formation of neutral [Ba(C2H4NO2)(OH)(H2O)6] plus H2O and H⁺ from the [Ba(C2H4NO2)(H2O)8]⁺ cation in water, ligand, in any protonation state: glycinate by r2SCAN-D4/SMD//B3LYP-D4 with no outer waters and a literature proton hydration energy (remark: the same calculation in ωB97M-V/SMD missed its lab check; the method's mean absolute error on like measurements is 4.0 log units) -> pKa at 25 °C 17.3
Si(100)(2×1)-Cl, one Cl atop each dimer atom, etch step (*Si)SiCl3 + F(g) → *Si• + SiCl3F(g) (F• breaking the last Si-Si back bond; once the site has reacted with 2 Cl2), 1.18 nm² supercell by rev-vdW-DF2//r2SCAN+rVV10 (remark: r2SCAN+rVV10 missed its lab check on barriers; includes the strain of a crowded layer; no saddle was found; semilocal DFT tends to lower or remove radicals' barriers) -> overall barrier (largest rise from any state to a later one, desorption included) 0.29 eV
near-interfacial H_i defect in an a-ZrO2/a-Al2O3 stack, amorphous ZrO2 layer, 1.6 Å away from interface 2, bonded to 1 oxygen when the charge is +1 and to 2 zirconium when it is -1 by TASK (remark: one site in one model; its depth differs with its charge; the same calculation in HSE06 missed its lab check) -> transition level above valence band of amorphous ZrO2 (+1/-1) 3.02 eV
Ge–Ge bond breaking in Ge(OGeH3)2(GeH3)–GeH3 by HF2⁻ in aqueous medium, a molecular model of germanium covered by its native oxide, 3 additional explicit water molecules, 1 M etchant, direct pathway without adduct formation by ωB97M-V/C-PCM//B3LYP-D4 (remark: this method missed its lab check; ωB97M-V's barriers for Ge and SiGe are far above those from measured etch rates) -> Gibbs energy barrier at 25 °C (largest rise from the reactants or any minimum reached first) 114.9 kJ/mol, log10 of the Eyring rate per bond in s⁻¹ (25 °C, 1 mol/L of etchant) -7.3
S on Si's site near the interface of pseudomorphic Si0.75Ge0.25 on Si(001), 2.1 Å from interface 1 on the Si0.75Ge0.25 side, site with 4 Si neighbors by HSE06 (remark: one site in one model) -> net spin moment (charge state +2) 0.00 μB, length of the S atom's shortest bond, to Si (charge state +2) 2.413 Å, intrinsic atomic orbital (IAO) charge of the S atom (charge state +2) -0.08 e
the reaction Ti(CH3)Cl3(g) + 2 SiH3Cl(g) → TiSi2(s) + CH4(g) + 5 HCl(g) by RPBE//rev-vdW-DF2 (remark: this method missed its lab check, putting depositions too far uphill) -> electronic reaction energy 2.62 eV, reaction free energy with each gas at 1 bar (200 °C) 1.12 eV, reaction free energy with each gas at 1 bar (300 °C) 0.80 eV, reaction free energy with each gas at 1 bar (400 °C) 0.49 eV
GaN (gallium nitride), rhodium-on-gallium substitution, charge -1, spin 3/2, about C3v symmetry, nucleus: Ga with 4 N at 1.95 to 1.97 Å, 5.16 Å from the atom with the most spin by DD-PBE0 on HSE06 geometries (remark: the isotropic part lacks core polarization) -> isotropic ⁶⁹Ga hyperfine coupling a -1.88 MHz, axial ⁶⁹Ga hyperfine coupling b (A∥ = a + 2b) 0.20 MHz
4H-SiC (P63mc) with Tl on 6.25% of the C sites (3.0×10²¹ cm⁻³), periodic array of neutral dopants, site beside 4 Si (hexagonal), at the undoped r2SCAN lattice, site symmetry 3m, no spin-orbit coupling by r2SCAN (remark: not checked against measurements; the structure may be peculiar to so small a cell; another form is close in energy, and other methods may prefer it; one dopant per cell can't show mixed charge states) -> number of free carriers per dopant in the host's bands 0.00
uncovered (111) face of aluminum, surface Al atom (bonded to 9 Al, and to O of the adsorbate; 0.1 Å above the adsorbate-free surface's top heavy atom) beside reacted RuO4 (split into O3Ru (on Al) and O (on Al)), 0.91 nm⁻² coverage by PBEsol ΔSCF on r2SCAN+rVV10 geometries (remark: its lab check passed, but had no case like this; other products may be lower) -> core-level Al 2p3/2 binding energy (from the Fermi level, calibrated to one measured line) 73.17 eV, core-level Al 2p3/2 binding-energy shift (relative to the substrate's own line) 0.52 eV
gallium aluminum phosphide Ga3AlP4 (P-43m), lead-on-aluminum substitution, atomically ordered alloy by DD-RSH-CAM (remark: this method missed its lab check on levels) -> zero phonon line (hole capture at charge 0) 1.90 eV, relaxation energy (hole capture at charge 0) 0.22 eV, mean phonon energy (hole capture at charge 0) 37 meV, lower bound on the Huang Rhys factor (hole capture at charge 0) 5.8, classical barrier to nonradiative capture (hole capture at charge 0) 3.26 eV, emission peak if radiative (hole capture at charge 0) 1.68 eV
bare Ta(110), ordered monolayer of the thiol C18H38S (R-SH → RS* + ½ H2, R = octadecyl) by BEEF-vdW on rev-vdW-DF2 geometries (remark: this kind of calculation missed its lab check) -> packing density with the lowest energy per molecule (out of 3.72, 4.35 and 5.21) 4.35 molecules/nm²
alpha-alumina (R-3c), arsenic-on-oxygen substitution, N↑ − N↓ equivalent to 1 μB at q = 0 and 0 μB at q = -1 by HSE06 -> mass-weighted displacement ΔQ between the charge states (0/-1) 1.28 amu^½ Å, largest displacement of an atom between the charge states (0/-1) 0.12 Å
Sb at the coincidence interface of Cu(111) with bcc Ta(110), one solute per 0.78 nm² of interface, lattice-matched at 14:10 surface cells with a 10.2° twist, mismatch strain of 3.1% and -2.7% taken up by Ta by RPBE (remark: not checked against measurements; an idealized interface, with no sites tried inside the Ta) -> segregation energy from a substitutional site in bulk Cu (negative if bound) (most stable site) -0.62 eV
bare tetragonal SrTiO3(001), SrO-ended, ordered monolayer of the thiol C10H5F17S (R-SH → RS* + H*, R = 1H,1H,2H,2H-perfluorodecyl, H* on a surface anion), coverage 1.65 molecules nm⁻², 1 per surface cell by r2SCAN+rVV10 on rev-vdW-DF2 geometries (remark: this kind of calculation missed its lab check; such changes were mostly too negative) -> change in work function on coating (the step in the vacuum level, with no band bending) 1.05 eV
P vacancy near the pseudomorphic In0.5Ga0.5P/GaAs(001) interface, 6.3 Å into In0.5Ga0.5P from interface 1, local environment 2 Ga + 2 In by HSE06 (remark: one site in one model; includes a wider rearrangement of the stack; this method missed its lab check) -> effective correlation energy U (charge -2) -0.02 eV
hexagonal La2O3 (P-3m1), Ge on La's site, charge 0, spin 1/2, about C3v symmetry, nucleus: O with 1 Ge at 1.93 Å and 3 La at 2.51 to 2.56 Å, 1.93 Å from the atom with the most spin, mean of 3 alike by DD-PBE0 on HSE06 geometries (remark: this charge is never the stable one) -> isotropic ¹⁷O hyperfine coupling a -100 MHz, axial ¹⁷O hyperfine coupling b (A∥ = a + 2b) -20.2 MHz, quadrupole coupling eQVzz/h of ¹⁷O -4.62 MHz, net spin on the atom (in its Voronoi cell) 0.139 electrons